Calculated properties

compound & symmetry & case & method & QTAIM charge of a single Ge atom 4.4 Å away from the defect centre [e] \\
\hline
rutile germanium dioxide & P4_2/mnm & As-Sb pair (AsGe–SbGe), defect charge of 0 & r2SCAN meta-GGA & 2.59 \\